DFT results

[LDA] CrMnB8 (space group P2/m, no. 10): DOS near EF (about ±0.2 eV) = 0.263 states/eV per atom, spin polarization near EF = 28.78 %, largest local magnetic moment (spin contribution) = 0.395 μ_B
[PET-OMat-S (machine-learned potential)] Co4B3 (space group C2/c, no. 15): VRH shear modulus G = 96.34 GPa, polycrystalline Young's modulus (Hill) = 257.3 GPa
[MACE-MPA-0 (machine-learned potential)] ordered Ta0.25Nb0.75P (space group P1, no. 1), P1-type order, 38% pairs of dissimilar atoms: formation energy from the elements = -0.95 eV per atom
[LDA] ordered Ta0.5Nb0.5N (space group P-6m2, no. 187), (0001) plane strained biaxially by +2%, remaining dimensions unchanged: DOS near EF (about ±0.2 eV) = 0.215 states/eV per atom, ⟨vF⟩ = 4.410 10⁵ m/s
[PBE0] ordered Mg0.5Cd0.5Cl2, 2D sheet: computed direct band gap = 6.545 eV
[WC] Ta6AuAg (space group Pm-3, no. 200): DOS near EF (about ±0.2 eV) = 1.385 states/eV per atom
[PBE+U] MnBi2O4 (space group P4/ncc, no. 130): formation energy from the elements = -1.68 eV per atom
[PBE] HfZrGe2O8 (space group I-4, no. 82), biaxial ε∥ = -1.5%, (001) plane: me* = 0.82 m₀